Computed values

| Compound | Space group | Case | Method | Remark | Result |
|---|---|---|---|---|---|
| IrNiGeSi | Pmc21 | - | r2SCAN | - | calculated band gap 0.00 eV |
| Ag4CaAs2 | R-3m | - | HSE06 | - | calculated band gap 0.00 eV |
| AgGa$_{2}$Si$_{5}$ | C2/m | - | PBEsol | without LO-TO splitting | top zone-centre optical mode 261 cm-1 |
| BePb$_{4}$SSe$_{4}$ | R3m | - | PET-OMat-S (machine-learned potential) | - | E$_{f}$ -0.40 eV/atom |
| BaSrAsI | R3m | +1.6% biaxial (11$\bar{2}$0) strain at constant perpendicular cell length | DD-RSH-CAM | - | calculated direct gap E$_{g}$,dir 2.639 eV |
| BaAg$_{2}$Br$_{8}$ | I422 | +2% axial strain in the [110] direction | PET-MAD-S 1.6 (machine-learned potential) | doubtful: it relaxed to a cell whose proportions differ from the given one's by over 8%; without LO-TO splitting | top zone-centre optical mode 248 cm-1 |
| ZrWGe | P-62m | - | PBEsol | - | E$_{f}$ -0.42 eV/atom |
| BaLaAgS$_{3}$ | Cmcm | - | PBEsol+D3(BJ) | - | m$_{h}$* (harmonic average over directions) 0.557 m_0 |
| Rh2Ni3 | Immm | -1% biaxial strain in the (100) plane | LDA | - | calculated band gap 0.00 eV |
| TiPd2Sb | P4/mmm | - | MS-B86bl | - | E$_{f}$ -0.60 eV/atom |
| Ca$_{2}$Zn$_{4}$S$_{5}$Se | P3m1 | - | PBEsol | without LO-TO splitting | top zone-centre optical mode 381 cm-1 |
| Zr2MnCo6Sn3 | Immm | - | r2SCAN | - | calculated band gap 0.00 eV |